According to DLPNO-CCSD(T)/CBS//B3LYP-D4 plus ωB97M-V/SMD solvation, the hydrolysis of the Ge–O bond of GeH₃-OH in aqueous solution (associative pathway in pure water, 3 extra explicit H2O) (remark: this method missed its lab check) has a Gibbs energy barrier at 25 °C (largest rise from the reactants or any minimum reached first) of 114.7 kJ/mol and a log10 of the Eyring rate per bond in s⁻¹ (25 °C, in pure water) of -7.3.
At the ωB97M-V/C-PCM//B3LYP-D4 level, the aqueous cleavage of the Si-Si bond of SiH(OSiH3)2-SiH3 (a cluster model of silicon's native oxide) by F⁻ with NH4⁺ (3 further explicit waters, etchant at 1 mol/L, its parts already together, associative path) (remark: this method missed its lab check; B3LYP-D4 and ωB97M-V disagree, so the saddle may be misplaced) shows a Gibbs energy barrier at 25 °C (largest rise from the reactants or any minimum reached first) of 58.4 kJ/mol and a log10 of the Eyring rate per bond in s⁻¹ (25 °C, 1 mol/L of preassociated etchant) of 2.6.